First-principles data

formula, symmetry, system, functional, remark, result
V₂AlC, P6₃/mmc, interstitial Ge atom (Geᵢ), optB86b-vdW on r2SCAN geometries, not checked against measurements, solution energy (against bulk Ge) 3.32 eV
Ta₄N₃, I4/mmm, "Sb-for-Ta substitution (Sb_Ta), defect rock-salt structure with ordered vacancies, lowest of the crystallographically distinct sites", PBEsol on r2SCAN geometries, not checked against measurements, solution energy (against bulk Sb and bulk Ta) 4.72 eV
NiSi₂, Fm3̄m, "Ti-for-Ni substitution (Ti_Ni), Δμ_i ≤ 0 and vacancy E_f ≥ 0 as the only bounds on the rich limits, no limits from other compounds", PBEsol on r2SCAN geometries, not checked against measurements, "solution energy (Ni-rich, Ti from bulk Ti) 2.02 eV; solution energy (Si-rich, Ti from bulk Ti) 0.67 eV"
rhenium interstitial in amorphous ZrB₂, -, "relaxed from the largest voids, site-averaged", DFT (r2SCAN), not checked against measurements; a learned potential made the glass, solution energy (against bulk Re) 0.02 eV
RuTi, Pm-3m, "F trapped at a vacancy of Ru, F next to 1 Ru and 4 Ti, including the vacancy's formation, F taken from HF with release of H2, removed Ru referred to the pure element", RPBE on rescaled r2SCAN geometries, not checked against measurements, solution energy (without zero-point energy) 3.00 eV; solution energy (with zero-point energy from r2SCAN) 2.95 eV
an extra La atom in borosilicate glass with four B to 15 Si, -, "charge +3, Fermi level at mid-gap, mean over cells' lowest sites", r2SCAN+rVV10 on r2SCAN geometries, not checked against measurements; the glass is a bond-switching model, solution energy (against bulk La) 0.27 eV; solution energy (against a free La atom) -3.95 eV
cobalt interstitial in amorphous La₂O₃, -, "q = +2, midgap Fermi level, mean over the most stable site in each supercell", DFT (r2SCAN), not checked against measurements; a learned potential made the glass; the glass settled further in some cells, solution energy (against bulk Co) 0.63 eV; solution energy (against a free Co atom) -3.99 eV
Mo₂N, I4₁/amd, Bi-for-N substitution (Bi_N), optB86b-vdW on r2SCAN geometries, "not checked against measurements; the host's order may not be its lowest; the perfect host can distort, which makes this less sure", solution energy (against bulk Bi and N2) 10.42 eV
Zr, P63/mmc, interstitial Mn, RPBE on r2SCAN geometries, not checked against measurements, solution energy (against bulk Mn) 1.28 eV
TiSi2, Cmcm, Al on Ti's site, optB86b-vdW on r2SCAN geometries, not checked against measurements, solution energy (against bulk Al and bulk Ti) 3.62 eV
"isolated Rh atom dissolved in a-SiOC (9% C, no H)", -, "q = +1, midgap Fermi level, mean over the most stable site in each supercell", PBEsol on r2SCAN geometries, not checked against measurements; the glass is a bond-switching model; this method may prefer other sites, solution energy (against bulk Rh) 3.61 eV; solution energy (against a free Rh atom) -3.06 eV
NbSi2, P6222, "H trapped at a vacancy of Nb, H next to 2 Si and 1 Nb, including the vacancy's formation, H taken from H2 gas, removed Nb referred to the pure element", PBEsol on rescaled r2SCAN geometries, not checked against measurements, solution energy (without zero-point energy) 3.98 eV; solution energy (with zero-point energy from r2SCAN) 4.03 eV
Ru₂Al₃, I4/mmm, "Ge-for-Al substitution (Ge_Al), lowest of the nonequivalent sites, elemental-reference or zero-vacancy-energy bounds for the rich limits, equilibrium with other compounds disregarded", RPBE on r2SCAN geometries, not checked against measurements, "solution energy (Ru-rich, Ge from bulk Ge) -0.56 eV; solution energy (Al-rich, Ge from bulk Ge) 0.56 eV"
Ti₂N, P4₂/mnm, Sb-for-Ti substitution (Sb_Ti), optB86b-vdW on r2SCAN geometries, not checked against measurements; may not be converged with the cell's size, solution energy (against bulk Sb and bulk Ti) 4.33 eV
bismuth interstitial in amorphous W₅₀Si₂₀N₃₀, -, "relaxed from the largest voids, site-averaged", RPBE on r2SCAN geometries, not checked against measurements; a learned potential made the glass, solution energy (against bulk Bi) 2.39 eV
Ta₂AlC, P6₃/mmc, Pt-for-C substitution (Pt_C), DFT (r2SCAN), not checked against measurements, solution energy (against bulk Pt and diamond) 7.00 eV
Mo₂C, Pbcn, "Zn-for-C substitution (Zn_C), Δμ_i ≤ 0 and vacancy E_f ≥ 0 as the only bounds on the rich limits, no limits from other compounds", DFT (r2SCAN), not checked against measurements, "solution energy (Mo-rich, Zn from bulk Zn) 4.29 eV; solution energy (C-rich, Zn from bulk Zn) 4.80 eV"
amorphous InGaZnO4, -, "one Ne atom, at one cell's lowest site, centred 1.12 Å from the nearest atom of the undisturbed glass, closest contact Ne to O 2.58 Å", r2SCAN+rVV10, not checked against measurements; a learned potential made the glass; bonds of the glass change, "solution energy (from the free gas, negative if bound) 0.48 eV; zero-point correction to the solution energy 0.03 eV"
an extra Ag atom in amorphous HfSiO4, -, "charge -1, Fermi level at mid-gap, mean over cells' lowest sites", r2SCAN+rVV10 on r2SCAN geometries, not checked against measurements; a learned potential made the glass, solution energy (against bulk Ag) 2.79 eV; solution energy (against a free Ag atom) -0.38 eV
ZrC, Fm3̄m, interstitial Os atom (Osᵢ), DFT (r2SCAN), not checked against measurements, solution energy (against bulk Os) 8.19 eV
WN, Pm3̄m, Bi-for-N substitution (Bi_N), DFT (r2SCAN), not checked against measurements, solution energy (against bulk Bi and N2) 9.84 eV
amorphous phase of Y₂Si₂O₇, -, "one triplet O2 molecule, lowest-energy interstitial site of one cell, centre 2.36 Å from the nearest pristine host atom, shortest contact with the host O···Y 2.55 Å", rev-vdW-DF2 on r2SCAN+rVV10 geometries, not checked against measurements; a learned potential made the glass; the search can miss sites where the gas takes an electron or reacts, "solution energy (from the free gas, negative if bound) 0.25 eV"
amorphous SnO2, -, "one triplet O2 molecule, at one cell's lowest site, centred 2.67 Å from the nearest atom of the undisturbed glass, closest contact O to O 2.63 Å", r2SCAN on r2SCAN+rVV10 geometries, not checked against measurements; a learned potential made the glass; the search can miss sites where the gas takes an electron or reacts, "solution energy (from the free gas, negative if bound) 0.15 eV"
TiAlN₂, I4₁/amd, "Br bound to the Al vacancy, Br coordinated by 6 N, 3 Ti and 1 Al, one Ti atom moved onto a site of Al, vacancy formation energy included, Br referenced to Br₂ gas, removed Al referenced to elemental Al", DFT (r2SCAN), not checked against measurements, solution energy (without zero-point energy) 8.83 eV; solution energy (with zero-point energy) 8.87 eV
amorphous TiSi2O6, -, "one triplet O2 molecule, at one cell's lowest site, centred 3.11 Å from the nearest atom of the undisturbed glass, closest contact O to O 3.11 Å", r2SCAN+rVV10, not checked against measurements; a learned potential made the glass; the search can miss sites where the gas takes an electron or reacts, "solution energy (from the free gas, negative if bound) -0.34 eV; zero-point correction to the solution energy 0.02 eV"
Ni3Si, Pm-3m, "P trapped at a vacancy of Ni, P next to 11 Ni and 1 Si, one Si atom moved from its own site to a site of Ni, including the vacancy's formation, P taken from PH3 with release of H2, removed Ni referred to the pure element", PBEsol on rescaled r2SCAN geometries, not checked against measurements, solution energy (without zero-point energy) 0.18 eV; solution energy (with zero-point energy from r2SCAN) -0.01 eV
TaSi₂, P6₂22, Ca-for-Ta substitution (Ca_Ta), PBEsol on r2SCAN geometries, not checked against measurements, solution energy (against bulk Ca and bulk Ta) 2.64 eV
MoN, Pnma, "Li on Mo's site, rich limits set by the pure elements or spontaneous vacancies, ignoring other compounds", DFT (r2SCAN), "not checked against measurements; the perfect host can distort, which makes this less sure", "solution energy (Mo-rich, Li from bulk Li) -0.79 eV; solution energy (N-rich, Li from bulk Li) -1.82 eV"
TiAl₃, I4/mmm, "K-for-Al substitution (K_Al), lowest of the nonequivalent sites, elemental-reference or zero-vacancy-energy bounds for the rich limits, equilibrium with other compounds disregarded", RPBE on r2SCAN geometries, not checked against measurements, "solution energy (Ti-rich, K from bulk K) 4.37 eV; solution energy (Al-rich, K from bulk K) 4.89 eV"
TaN, P6̄m2, "Cd-for-Ta substitution (Cd_Ta), Δμ_i ≤ 0 and vacancy E_f ≥ 0 as the only bounds on the rich limits, no limits from other compounds", RPBE on r2SCAN geometries, not checked against measurements; a structure wasn't relaxed in its final electronic state, "solution energy (Ta-rich, Cd from bulk Cd) 5.23 eV; solution energy (N-rich, Cd from bulk Cd) 3.34 eV"
Ta2C, P-3m1, "Cl trapped at a vacancy of C, Cl next to 6 Ta, including the vacancy's formation, Cl taken from Cl2 gas, removed C referred to the pure element", PBEsol on rescaled r2SCAN geometries, not checked against measurements, solution energy (without zero-point energy) 3.88 eV; solution energy (with zero-point energy from r2SCAN) 3.93 eV
ZrN, Fm3̄m, "Fe-for-Zr substitution (Fe_Zr), Δμ_i ≤ 0 and vacancy E_f ≥ 0 as the only bounds on the rich limits, no limits from other compounds", optB86b-vdW on r2SCAN geometries, not checked against measurements, "solution energy (Zr-rich, Fe from bulk Fe) 3.55 eV; solution energy (N-rich, Fe from bulk Fe) 0.73 eV"